Computed values

Crystal, Theory, Remark, Thermodynamic threshold (T = 0 K) [eV]
F⁻ production by DEA to gas-phase SnF(OH)₂ with Sn(OH)₂ as the neutral fragment, PBE0-D3(BJ)//ωB97X-D3(BJ), not checked against measurements, -0.34